Calculated properties

With PBEsol on r²SCAN geometries, we obtain for interstitial O (2.3 Å into the electrode from the electrode's outer plane; nearest its centre are O at 0.0 Å, Ti at 2.1 Å and Ti at 2.1 Å) in a stack of stack of HfO2 (monoclinic, (010) orientation) between TiN(001) electrodes with its oxygen content raised by 3.7 atoms/nm² (remark: atoms' shifts narrowly missed their lab check; one small model of the interface; includes a wider rearrangement of the stack; atoms move off their sites) a mean initial-state N 1s core-electron binding energy shift (ΔCEBE) induced by the defect on 3 atoms lying 2.8 Å from its centre of 0.01 eV, a defect-induced initial-state ΔEB(Ti 2p) for one atom at a distance of 2.8 Å from the defect center of -0.55 eV, a mean initial-state N 1s core-electron binding energy shift (ΔCEBE) induced by the defect on 2 atoms lying 2.9 Å from its centre of -0.05 eV, a defect-induced initial-state N 1s binding-energy shift averaged over 2 atoms 3.0 Å from the defect center (lower-valued of 2 site types at that distance) of -0.10 eV, an initial-state contribution to the defect-induced N 1s binding-energy shift ΔEB of an individual atom 3.0 Å from the defect center (algebraically higher of 2 distinct shifts at that distance) of 0.07 eV and a defect-induced initial-state ΔEB(N 1s) for one atom at a distance of 3.1 Å from the defect center of -0.12 eV.